Calculated properties

Compound	Symmetry	System	Method	Ionization potential [eV]
thortveitite (Sc2Si2O7)	C2/m	(1 1 0) slab	DFT-r2SCAN	7.48
tetragonal mercury zinc selenide HgZn4Se5(1 2 0) surface	I-4	-	r²SCAN+rVV10	5.87
orthorhombic bismuth gallium oxide BiGaO3(1 2 0) surface	Pnma	-	DFT-r2SCAN	5.91
orthorhombic CdSeO4(0 2 1) surface	Cmcm	-	r²SCAN+rVV10	7.95
monoclinic zirconium titanium oxide Zr2TiO6(1 1 1) surface	C2/c	-	DFT-r2SCAN	7.48
perovskite CeTaN3(1 0 0) surface	Pnma	-	DFT-r2SCAN	5.18
orthorhombic magnesium osmium oxide MgOs2O6(1 0 0) surface	Pnn2	-	DFT-r2SCAN	5.97
tetragonal barium strontium scandium oxide Ba2SrSc2O6(0 0 1) surface	I4/mmm	-	DFT-r2SCAN	3.83
CrTc2O2F7	C2/c	(100) surface	DFT-r2SCAN	6.87
AlAsO4	I-4	(100) surface	r²SCAN+rVV10	8.80
tetragonal cesium vanadium sulfide Cs4VS4(1 1 0) surface	P4_2/nmc	-	r²SCAN+rVV10	2.12
orthorhombic MgB2C2(1 0 0) surface	Pnnm	-	DFT-r2SCAN	2.51
orthorhombic Cs3SI(1 3 0) surface	Cmcm	-	DFT-r2SCAN	3.20
Sr-åkermanite (Sr2MgSi2O7)	P-421m	(101) surface	DFT-r2SCAN	5.45
monoclinic lithium technetium oxide Li2Tc4O9(1 1 2) surface	C2/c	-	DFT-r2SCAN	5.11
HgNiO2	R-3m	(01-12) surface	r²SCAN+U	5.27